Computed values

| Crystal | Space group | Case | Method | Remark | Surface energy [J/m²] |
|---|---|---|---|---|---|
| (10-10)-oriented Al3NbRu6Ti2 surface | P-3m1 | thickness t = 11.1 Å | r²SCAN | - | 2.78 |
| (110)-oriented F4K2Pd surface | C2/m | thickness t = 10.0 Å | MS1 | doubtful: it includes the strain energy of another functional's geometry | 0.31 |
| (10-10)-oriented CeN2Sr surface | R-3m | thickness t = 10.4 Å | GGA-PBEsol | - | 1.84 |
| Ti2VO6 | Pnnm | (100) surface, 7.0 Å film | GGA-PBEsol | - | 0.83 |